First-principles data

At the LAK level, CuAu-ordered In0.5Ga0.5Sb shows a ΔE (vs. P3m1 phase) of -18.23 meV/atom.

According to PET-OMAD-S (machine-learned potential), ordered Mg0.5Zn0.5Se0.5Te0.5 (R3m, No. 160) has a ΔH_f of -0.62 eV per atom.